DFT results

Within LDA, rhombohedrally stacked bilayer MoSi2N4 (AbBcBbA–BcCaCcB) (under a normal load of 4 GPa, stacking sequence read from the bottom, uppercase = anion) (remark: not checked against measurements) is found to have an interlayer spacing d (between the facing atomic planes) of 2.687 angstrom, a potential step (top vacuum minus bottom vacuum) of 278.0 mV, an ω_shear (rigid layers) of 26.3 cm-1, an out-of-plane rigid-layer mode frequency of 49.5 cm-1 and an interlayer electrostatic potential difference (top minus bottom, averaged over each layer's atoms) of 270.9 mV.

Within r2SCAN+rVV10, parallel bilayer of ZnBr2 in the CdI2 structure on PtSe2, stacking AbC–AbC (stacking sequence read from the bottom up, capital letters denote anions, lattice-matched by strain) (remark: not checked against measurements) is found to have an interlayer spacing d (between the facing atomic planes) of 3.229 angstrom, a potential step (top vacuum minus bottom vacuum) of 211.8 mV, an ω_shear (rigid layers) of 13.4 cm-1, an out-of-plane rigid-layer mode frequency of 25.0 cm-1 and an areal density of electrons transferred from the bottom to the top layer of -5.52 ×10¹² cm⁻².

a bilayer of GaSe-type Ga2SSe (Se-Ga-Ga-S from the bottom) on SnS2 in AbC AccA stacking (stacking sequence read from the bottom up, capital letters denote anions, lattice-matched by strain) was studied in rev-vdW-DF2 (remark: not checked against measurements; sensitive to the choice of valence shells), where its interlayer spacing d (between the facing atomic planes) equals 3.078 angstrom.

a Janus MoSSe homobilayer with atomic sequence Se-Mo-S-S-Mo-Se and stacking sequence AbA BcB from bottom to top (under a normal load of 1 GPa, stacking sequence read from the bottom, uppercase = anion) was studied in LDA (remark: not checked against measurements), where its interlayer spacing d (between the facing atomic planes) equals 2.743 angstrom, its potential step (top vacuum minus bottom vacuum) equals -118.7 mV, its ω_shear (rigid layers) equals 26.7 cm-1, its out-of-plane rigid-layer mode frequency equals 41.8 cm-1, its VB splitting at K (top two bands) equals 125 meV and its interlayer electrostatic potential difference (top minus bottom, averaged over each layer's atoms) equals -115.5 mV.

an AlS monolayer with the GaSe structure on polar monolayer Ga2S3 with the α-In2Se3 structure (1×1 on 1×1 supercells, polar layer strained to fit, its dipole pointing away from the GaSe-type AlS on its sixfold side) was studied in optB86b-vdW (remark: not checked against measurements), where its interlayer spacing d (between the facing atomic planes) equals 3.130 angstrom and its electrostatic potential step ΔV (upper minus lower vacuum) equals -1.395 V.

an antiparallel bilayer of CdI2-type ZnCl2 on GaS in AbbA BaC stacking (sites lettered from the bottom, anions in capitals, strained to a common lattice) was studied in LDA (remark: not checked against measurements), where its interlayer spacing d (between the facing atomic planes) equals 3.031 angstrom, its potential step (top vacuum minus bottom vacuum) equals 91.6 mV, its ω_shear (rigid layers) equals 16.5 cm-1 and its out-of-plane rigid-layer mode frequency equals 33.5 cm-1.